First-principles data

Within r2SCAN+rVV10, the reaction O-H* + HfCp(NMe2)3 → O-Hf(C5H5)(NMe2)2* + HNMe2 (HfCp(NMe2)3 = (cyclopentadienyl)tris(dimethylamido)hafnium) at a full inhibitor layer of methanethiol (bound by MeSH + OH* → CH3S* + H2O; 3.3 per nm²) on OH-terminated amorphous HfO2 (6.7 OH nm⁻²) (1.19 nm² supercell) (remark: a spectator ligand has slipped on or left its metal; one patch of a glass that a learned potential made) is found to have a Bader charge of the reacting H atom at the transition state of 0.58 e, a Bader charge of the reacting Hf atom at the transition state of 2.40 e and a Bader charge of the reacting N atom at the transition state of -1.23 e.

The reaction [C4H10N]H* + Hf(NMe2)4 → [C4H10N]Hf(NMe2)3* + HNMe2 (Hf(NMe2)4 = tetrakis(dimethylamido)hafnium) at a full inhibitor layer of butylamine (bound by BuNH2 → C4H11N*; 1.7 per nm²) on amorphous Si3N4 with 4.3×10¹⁴ cm⁻² NH2 and 4.3×10¹⁴ cm⁻² NH (1.16 nm² supercell) was studied in r2SCAN+rVV10 (remark: an unconfirmed saddle; one patch of a glass that a learned potential made; other bonds change too; the slab has a lower form), where its Bader charge of the reacting H atom at the transition state equals 0.47 e and its Bader charge of the reacting Hf atom at the transition state equals 2.46 e.

The reaction O-H* + Mo(NtBu)2(NMe2)2 → O-Mo(NtBu)2(NMe2)* + HNMe2 (Mo(NtBu)2(NMe2)2 = bis(tert-butylimido)bis(dimethylamido)molybdenum) on methylated amorphous SiO2 (a model of SiOCH), with 2.8 Si-CH3 and 1.4 OH per nm² (1.45 nm² cell) was studied in r2SCAN+rVV10 (remark: one patch of a glass that a learned potential made; the slab may have a lower form), where its Bader charge of the reacting H atom at the transition state equals 0.59 e, its Bader charge of the reacting Mo atom at the transition state equals 2.25 e and its Bader charge of the reacting N atom at the transition state equals -1.19 e.

Within r2SCAN+rVV10, the reaction [C6H17NSi2]H* + Hf(NMe2)4 → [C6H17NSi2]Hf(NMe2)3* + HNMe2 (Hf(NMe2)4 = tetrakis(dimethylamido)hafnium) at a full inhibitor layer of hexamethyldisilazane (bound by SiMe3(NHSiMe3) → Si2C6H18N* + ½ H2; 1.9 per nm²) on pristine Ru(0001) (1.57 nm² supercell) (remark: other bonds change too) is found to have a Bader charge of the reacting H atom at the transition state of 0.47 e and a Bader charge of the reacting Hf atom at the transition state of 2.46 e.